Calculated properties

Compound & Space group & Case & Method & Remark & Result \\
\hline
RuY2Zn2 & I4/mmm & on the lattice of Sc2RuZn2 & optB88-vdW & - & electronic density of states near the Fermi level (within about 0.2 eV) 0.418 states/eV per atom \\
S4Sc3 & I4/mmm & -0.8% biaxial strain in the (100) plane & PBEsol & - & electron-phonon coupling strength λ 0.244; electron MFP at 300 K 10.54 nm \\
IrNi2RuSi8 & P4/mmm & - & PET-OMat-S (machine-learned potential) & - & ΔH_f -0.4 eV per atom \\
BiNa2Se4Y & P2/m & - & HSE06 & - & average Y-site bond length (6 nearest neighbors) 2.881 Å \\
Ca2PtPd & Fm-3m & - & PBEsol & without LO-TO splitting & highest optical phonon frequency at Γ 227 cm^-1 \\
AgBa2P & R-3m & - & PET-MAD-S 1.6 (machine-learned potential) & - & elastic modulus C44 15.97 GPa; VRH Poisson's ratio 0.262; isotropic aggregate V_P 3.013 km s⁻¹; v_t (polycrystal) 1.711 km s⁻¹; elastic Debye temperature θ_D 168.1 K \\
BaFS2Sc & P4/mmm & - & PBEsol & without LO-TO splitting & highest optical phonon frequency at Γ 398 cm^-1 \\
B7NP6 & I-4m2 & - & PET-OMAD-S (machine-learned potential) & - & cell volume per atom 11 A^3/atom \\
Ta3C2 & R-3m & - & r2SCAN+rVV10 & - & electronic density of states near the Fermi level (within about 0.2 eV) 0.267 states/eV per atom \\
TiHfGaAl & Pmmm & - & PBEsol & - & electronic density of states near the Fermi level (within about 0.2 eV) 0.724 states/eV per atom; mean Fermi speed 4.372 10⁵ m/s; Voigt–Reuss–Hill shear modulus 68.65 GPa; polycrystalline Young's modulus (Hill) 173.4 GPa; VRH Poisson's ratio 0.263; isotropic aggregate V_P 5.158 km s⁻¹ \\
RuTi2Zn & P4/mmm & - & HSE06 & - & ΔH_f -0.6 eV per atom \\
MgZn4SeTe4 & Imm2 & - & TPSS & - & harmonic average of the effective mass of holes over crystal directions 0.271 m_0 \\
ordered Ga2S2Te0.5Se0.5 & Imm2 & - & r2SCAN & doubtful: two programs disagree under PBEsol & avg. NN distance r_NN 2.325 Å \\
Na3P2SbSr3 & P-62m & - & mBEEF & - & ΔH_f -0.9 eV per atom \\
Al3PtTi2 & P3m1 & - & EAM (force field) & doubtful: it relaxed to a cell whose proportions differ from the given one's by over 8%; without LO-TO splitting & highest optical phonon frequency at Γ 293 cm^-1 \\
In3LaTi2 & P4/mmm & - & PBEsol & doubtful: the cell is unstable against strain in DFT & elastic modulus C11 52.95 GPa; elastic modulus C12 103.9 GPa; elastic modulus C13 65.20 GPa; elastic modulus C33 104.7 GPa; elastic modulus C44 56.20 GPa \\
FrAgF5 & C2/m & +1% biaxial strain in the (010) plane & HISS & - & cell volume per atom 20 A^3/atom \\
ordered In0.5Al1.5NAs & P3m1 & at 5 GPa & HSE06 & - & computed band gap 0.0 eV \\
Ge3Si11 & R3m & +0.8% uniaxial strain along [1-100] & r2SCAN & - & cell volume per atom 21 A^3/atom \\
Mo4RuW & P4/mmm & on the lattice of Ta4WRu & r2SCAN & - & avg. NN distance r_NN 2.776 Å; average Mo-site bond length (14 nearest neighbors) 2.978 Å \\
AuCuZr & P-6m2 & - & r2SCAN & - & (ρλ)_ab 13.92 10⁻¹⁶ Ω m²; c-axis resistivity–mean free path product 8.520 10⁻¹⁶ Ω m² \\
Ti3NbNi2 & Fmm2 & - & PBEsol & - & ΔH_f -0.3 eV per atom \\
ordered LaAl1.5Ga0.5 & Pmm2 & on the lattice of La2Al3Si & PBEsol & - & electron-phonon resistivity at 300 K 44 micro-ohm cm \\
ordered In0.2Ga0.8As0.4Sb0.6 & Imm2 & -1% biaxial strain in the (001) plane & HISS & - & cell volume per atom 27 A^3/atom \\
CoCu2Mg2Zn & C2/m & - & PBEsol & - & ΔH_f -0.1 eV per atom \\
Ba2HN2 & C2/c & - & PBEsol & - & cell volume per atom 20 A^3/atom \\
Al2B2GaSb5 & R3m & - & HSE06 & - & computed smallest direct gap 0.248 eV \\
Ag2Ti & P6/mmm & - & HSE06 & - & elastic modulus C13 47.15 GPa; elastic modulus C33 272.7 GPa; elastic modulus C44 18.12 GPa; VRH Poisson's ratio 0.346; isotropic aggregate V_P 4.413 km s⁻¹; v_t (polycrystal) 2.141 km s⁻¹ \\
HfN3NbZr & P3m1 & -0.75% biaxial strain in the (0001) plane & HSE06 & - & electronic density of states near the Fermi level (within about 0.2 eV) 0.275 states/eV per atom; strain energy E_s 2.219 meV atom⁻¹; average in-plane stress (tensile positive) -4.024 GPa \\
AuO4Sr2 & I4/mmm & - & MACE-MPA-0 (machine-learned potential) & - & cell volume per atom 15 A^3/atom \\
BaNiO3 (barium nickelate) & P6_3mc & -3% uniaxial strain along [11-20] & HSE06 & - & computed band gap 3.1 eV \\
BaY3 & P4/mmm & - & r2SCAN & - & cell volume per atom 39 A^3/atom \\